Q: What does PBEsol+DMFT give for gamma-MoC (P-6m2)?
A: The calculated band gap is 0.00 eV.
Measurements on MoC (NaCl type, Fm-3m) find a band gap of 0 eV (a metal, no gap).

Q: What does mBEEF give for PtNiSi (P4/nmm)?
A: The power reflection coefficient at 589 nm is 51.31 %, the refractive index at a wavelength of 589 nm is 3.320, the k at 589 nm is 2.934, the refractive index at a wavelength of 193 nm is 1.971 and the k at 193 nm is 1.993.

Q: What does TASK give for MgZnSbN3 (Cm) (1 + 1 superlattice)?
A: The calculated band gap is 1.87 eV.

Q: What does PET-OMat-S (machine-learned potential) give for Co$_{3}$MoNb$_{2}$Ti$_{2}$ (P4mm) (2/2 superlattice)?
A: The θ$_{D}$ from the mean sound velocity is 347.5 K.